Simulation summary

When HfTe (space group P6₃mc) is calculated with GGA-PBEsol, the formation energy from the elements is -0.20 eV atom⁻¹.

We ran HSE on InRuSc₂ (space group P4/mmm) and found that its density of states within about 0.2 eV of the Fermi energy is 0.223 states/eV per atom.

When CaBaF₂Br₂ (space group P4mm) is calculated with GGA-PBEsol, the C13 is 33.97 GPa, the C33 is 46.95 GPa, the C44 is 21.09 GPa, the Voigt-Reuss-Hill Poisson ratio ν_VRH is 0.299, the longitudinal wave velocity of the polycrystalline aggregate is 3.796 km/s and the aggregate shear-wave velocity VS is 2.034 km/s.

When Cu2SnTe3 (space group Imm2) is calculated with PET-OMAD-S (machine-learned potential), the V/N is 28.1 Å³ per atom.

When AlNiGe (space group F4̄3m) (+1.6% uniaxial strain along [110]) is calculated with r²SCAN, the V/N is 14.7 Å³ per atom.

We ran HSE on AlHfC₂ (space group P4/mmm) and found that its density of states within about 0.2 eV of the Fermi energy is 0.429 states/eV per atom.

We ran LDA on MgCs₂Cl₄ (space group I4/mmm) and found that its calculated VBM–CBM gap is 4.95 eV.

When HfCrAg (space group P4/nmm) is calculated with r²SCAN (remark: without LO-TO splitting), the top zone-centre optical mode is 351 cm^-1.